Computed values

Crystal  Space group  System  Method  Result
B1 Nb1 V1  I4/mmm  (100) surface, 9.9 Å film  r2SCAN+D3(BJ)  density of states within about 0.2 eV of the Fermi energy 0.626 states/eV per atom
Cl1 K2 N2  -  (010)-oriented film, about 8 Å thick (on the ordered crystal's own axes)  MS-PBEl  density of states within about 0.2 eV of the Fermi energy 0.635 states/eV per atom
Ge1 Te2 Y3  C2/m  (010) surface, 19.0 Å film  vdW-DF3-opt1  density of states within about 0.2 eV of the Fermi energy 0.418 states/eV per atom
Cu5 Ge1  Cmmm  (100) surface, 7.3 Å film  DFT-r2SCAN  density of states within about 0.2 eV of the Fermi energy 0.315 states/eV per atom
Zr3ZnIn2  P4/mmm  (110) surface, 8.7 Å film  DFT-PBEsol  density of states within about 0.2 eV of the Fermi energy 0.978 states/eV per atom
Ge1 N1 Ti2  R-3m  (11-20) surface, 9.0 Å film  r2SCAN+SOC  density of states within about 0.2 eV of the Fermi energy 0.670 states/eV per atom
Ba1 In2 Ir1 Pd1  P4/nmm  -  DFT-HSE06  density of states within about 0.2 eV of the Fermi energy 0.451 states/eV per atom
Al5 Ta1 Ti4  P4/mmm  (110) surface, 7.9 Å film  HISS  density of states within about 0.2 eV of the Fermi energy 0.607 states/eV per atom
Hf4CuZn  P4/mcc  (101) surface, 3.9 Å film  BEEF-vdW  density of states within about 0.2 eV of the Fermi energy 1.431 states/eV per atom
Ba1 In3 Sr2  P4/mmm  (101) surface, 7.7 Å film  DFT-PBEsol  density of states within about 0.2 eV of the Fermi energy 0.626 states/eV per atom
TiRh5Ga4  P4/mmm  -  DFT-PBEsol  density of states within about 0.2 eV of the Fermi energy 0.443 states/eV per atom; Voigt–Reuss–Hill shear modulus 79.93 GPa; Hill Young's modulus EH 213.0 GPa; c11 329.7 GPa; c12 130.9 GPa; c13 175.1 GPa
P2 Y1 Zr1  R-3m  (10-10) surface, 8.8 Å film  DFT-r2SCAN  density of states within about 0.2 eV of the Fermi energy 0.458 states/eV per atom
Hf2GeN  P63/mmc  (11-20) surface, 4.8 Å film  DFT-HSE06  density of states within about 0.2 eV of the Fermi energy 0.324 states/eV per atom
TiAuZn2  F-43m  (110) surface, 4.4 Å film  DFT-PBEsol  density of states within about 0.2 eV of the Fermi energy 0.933 states/eV per atom
As2 Au1 Pd1 Sr1  -  (100)-oriented film, about 9 Å thick (on the ordered crystal's own axes), with Cu for the outermost Au  HISS+SOC  density of states within about 0.2 eV of the Fermi energy 0.283 states/eV per atom
La6RhCo2  P-31m  -  HSEsol  density of states within about 0.2 eV of the Fermi energy 0.725 states/eV per atom